First-principles data

| Crystal | Case | Theory | Remark | Result |
|---|---|---|---|---|
| CH3CHC on the silicon-terminated IrSi(011) surface, Miller index referred to axes b < a < c | - | r²SCAN+rVV10//rev-vdW-DF2 | the same calculation in rev-vdW-DF2 missed its lab check | formation energy with CH4(g) and H2(g) as reference states 3.25 eV |
| polar orthorhombic Hf0.5Zr0.5O2 with Ge substituting for 6.25% of the cations | clamped to the polar phase's (001) plane at -1% biaxial strain, in its own lowest orientation, one quasi-random Hf15Zr15Ge2O64 cell | GGA-PBEsol | not checked against measurements | shortest lattice parameter of the pseudocubic cell 4.964 Å; intermediate pseudo-cubic cell parameter 5.077 Å; length of the longest pseudocubic cell edge 5.214 Å |
| CoSi2(111) (bare, Si-Co-Si termination) | C atom (bonded to O and 2 C, and to Si of the surface) of intact adsorbed acetone, coverage 0.91 per nm² | RPBE ΔSCF on r²SCAN+rVV10 geometries | not checked against measurements; a bond of the surface opens | core-level C 1s binding-energy shift (relative to C bonded to O and 2 C in gaseous acetone, after adding the adsorbate-free surface's work function) -3.32 eV |
| elemental silicon-I | interstitial C (C_i), charge -1, spin 1/2, about Cs symmetry, nucleus: Si with 1 C at 1.80 Å and 3 Si at 2.33 to 2.44 Å, 3.02 Å from the atom with the most spin | r²SCAN on HSE06 geometries | the isotropic part lacks core polarization | isotropic part of the ²⁹Si hyperfine tensor -69.7 MHz; anisotropic part b of the silicon-29 hyperfine interaction (where A∥ = a + 2b) -1.15 MHz |
| the aqueous cleavage of the Ge-O bond of GeCl(OH)2-OGeH3 (a cluster model of GeO2) by HF2⁻ | 3 further explicit waters, etchant at 1 mol/L, associative path | r²SCAN-D4/SMD//B3LYP-D4 | this method missed its lab check | free energy of the product complex with respect to the isolated reactants at 25 °C -17.2 kJ mol⁻¹ |
| a-SiO2 with a surface OH coverage of 4.1 per nm² | MoO2Cl2 adsorbed on a full inhibitor layer of CF3COOH (bound by CF3COOH + OH* → C2O2F3* + H2O; 3.4 per nm²), less one molecule per cell,, 1.45 nm² cell | transition-state theory on HSE06-D3(BJ)//r²SCAN+rVV10 | not checked against measurements; one patch of a glass that a learned potential made; the slab has a lower form; with estimated vibrations | activation energy of non-dissociative desorption at 400 °C (Arrhenius) 0.62 eV; log10 of the molecular desorption rate constant in s⁻¹ at 250 °C 10.4; log10 of the molecular desorption rate constant in s⁻¹ at 400 °C 11.8; log10 of the molecular desorption rate constant in s⁻¹ at 550 °C 12.6 |
| gas-phase reaction Ni(PMe3)2 → Ni(PMe3) + PMe3 | - | r²SCAN-D4//PBE0-D3(BJ) | this method missed its lab check; a ground state's spin is unsure | bond dissociation enthalpy at 298 K 205.3 kJ mol⁻¹ |
| pristine Ru(0001) | C atom (bonded to 3 H and C; one of 3 alike) of intact adsorbed NEt3, coverage 0.99 per nm² | r²SCAN ΔSCF on r²SCAN+rVV10 geometries | its lab check passed, but had no case like this; the hole is probably overscreened in this small cell; a charge-transfer final state, so the main line may lie higher | C 1s core-level binding energy relative to EF (calibrated against one experimental peak) 285.58 eV |